Computed values

Calculations on a near-interface O vacancy in a-Al2O3/β-Ga2O3(-201) (3.4 Å into the amorphous Al2O3 from interface 1, at a site bonded to 3 Al) with DFT-r2SCAN (remark: one site in one model; shallow levels aren't counted; a lower structure may be missing) yield a stable charge across the gap of β-Ga2O3 of 2 e.
With r2SCAN+rVV10, we obtain for the etch step (*N)3SiF + HF(g) + HF(g) → (*N)2SiF2 + *NH + HF(g) (HF breaking the Si-N back bond, with a second HF as the proton's relay) on non-crystalline Si3N4 with surface concentrations [NH2] = 4.3 nm⁻² and [NH] = 4.3 nm⁻² (at the Si that starts bonded to F at 1.60, N at 1.73, N at 1.76 and N at 1.78 Å, whose 1.78 Å bond breaks, 1.16 nm² cell) (remark: this method missed its lab check on barriers; a higher saddle may lie on the way; its edge-sharing tetrahedra may be unusually reactive; one patch of a glass that a learned potential made; one site of one small amorphous model; the surface is metastable, as it has a lower form) an energy of the transition state with respect to the infinitely separated reactants of -0.86 eV and a backward activation energy Ea,b (adsorbed products as reference) of 1.72 eV.
Calculations on paired Nb_Mo and C_S substitutionals at adjacent sites in free-standing monolayer 2H-MoS2 with DFT-HSE06 (remark: not checked against measurements) yield a formation energy when neutral (from bcc Nb, graphite, bcc Mo and α-S) of 3.58 eV.
Calculations on diffusion of the pair of substitutional Cl and a vacancy on Si sites along the coincidence interface of Si-terminated CoSi2(111) with β-Si3N4(0001) (matched at 4:1 surface cells, rotated by 0°, Si3N4 strained by -1.2% and -1.2%) with DFT-PBEsol (remark: the same calculation in r2SCAN missed its lab check; an idealized interface; depends on the coverage, as the cell is narrow) yield a defect formation energy at the boundary minus that of the same defect in bulk CoSi2 of -1.39 eV.
Calculations on a C atom (in C4H10Al; bonded to 2 H, C and Al, and to Ga of the surface) of reacted AlEt3 (split into C4H10Al (on Ga and O) and C2H5 (on Ga)) on clean β-Ga2O3(010) surface (coverage 0.73 per nm²) with PBEsol ΔSCF on r2SCAN+rVV10 geometries (remark: its lab check passed, but had no case like this; the surface is metastable, as it has a lower form; other products may be lower) yield a binding energy Eb of the carbon 1s level with respect to the vacuum level of the surface without adsorbates (calibrated to one measured line) of 290.67 eV.
Calculations on Rh(acac)3 on Rh(211) with 5.6 preadsorbed Al atoms per nm² (1.78 nm² cell, acac: acetylacetonate) with optB88-vdW//rev-vdW-DF2 (remark: the same calculation in rev-vdW-DF2 missed its lab check on clean surfaces) yield an adsorption energy E_ads (negative = bound) of -3.06 eV and a change in adsorption energy relative to the clean surface (positive = weaker binding) of -0.08 eV.
With harmonic transition-state theory on rev-vdW-DF2, we obtain for the splitting of surface-bound SiH3N(CH3)2 into surface-bound SiH2N(CH3)2 and one hydrogen adatom on the Si termination of C54-TiSi2(111) precovered with C6H6 at an areal density of 1.7 nm⁻² (1.82 nm² cell) (remark: this method missed its lab check on clean surfaces' barriers; any barrier to entering the layer is left out; may be too fast, as any rise to the separated fragments isn't counted) a log₁₀ of the reaction probability per gas-surface collision at 300 °C, without blocking by the layer of 0.0.
Calculations on Bi_Se in cristobalite-like GeSe2 (space group I-42d, tetragonal) with DD-RSH-CAM (remark: spin-orbit coupling matters here, and is left out; this method missed its lab check) yield a (0/1+) charge transition level above the VBM of 1.27 eV, a (0/1+) charge transition level below the CBM of 1.58 eV, a (1-/0) charge transition level above the VBM of 1.99 eV and a (1-/0) charge transition level below the CBM of 0.86 eV.